Simulation summary

crystal & symmetry & case & method & remark & result \\
\hline
NbRh & P4/mmm & - & HSE06 hybrid DFT & - & density of states N(E) averaged over approximately EF ± 0.4 eV 0.733 states/eV per atom \\
uranium trialuminide (111) surface & Pm-3m & 4.9 Å slab & DFT (PBEsol) & not the ground state & magnetization M 0.68 μ_B/atom \\
CaAuZn3 & - & (100) film, ca. 8 Å thick & HSE06 hybrid DFT & - & workfunction 3.55 eV \\
pyrite-type plumbic oxide & - & substitutional Se on the Pb site (SePb), 1 out of 8 & DFT (PBEsol) & - & ΔE_sub 1.30 eV \\
Al8C3N4 & R-3m & substitutional F on the N site (FN) (site 2 of 2), 1 out of 12 & HSE06 hybrid DFT & - & ΔE_sub 0.32 eV \\
Sc4AsSb2Bi & P2/m & neutral antisite Bi on the Sc sublattice (BiSc) (next to 1 As, 2 Bi and 3 Sb), 32-site supercell & HSE06 hybrid DFT & - & density of states N(E) averaged over approximately EF ± 0.4 eV 0.125 states/eV per atom \\
VRh3 & P63/mmc & (0001) surface, 10.7 Å film & r2SCAN+rVV10 & - & surface energy per unit area 2.90 J/m^2 \\
Fr2NaAsBr6 & Fm-3m & neutral vacancy on the Fr sublattice (VFr), 40-site supercell & optPBE-vdW & doubtful: the moment doesn't fit the electron count, so bands are partly filled on this k-mesh & theoretical largest eigenvalue gap in the neighborhood of the Fermi level 2.440 eV; theoretical E_LUMO − E_HOMO 0.000 eV \\
YCrO4F & C2/m & - & DFT (PBEsol) & - & theoretical largest eigenvalue gap in the neighborhood of the Fermi level 2.318 eV; theoretical E_LUMO − E_HOMO 2.318 eV \\
TiV5Sn2 & P-4m2 & neutral vacancy on the Ti sublattice (v_Ti), 32-site supercell & DFT (PBEsol) & - & density of states N(E) averaged over approximately EF ± 0.4 eV 1.289 states/eV per atom \\
BaAlGe & P6_3/mmc & - & r2SCAN meta-GGA & - & a-axis lattice constant 4.350 Å; lattice constant c 20.83 Å \\
Y3Fe2B2N3 & I4/mmm & (100) surface, 6.8 Å film & r2SCAN meta-GGA & - & density of states N(E) averaged over approximately EF ± 0.2 eV 0.361 states/eV per atom; spin polarisation in the vicinity of the Fermi level -32.25 %; maximum atom-resolved spin moment 2.589 μ_B \\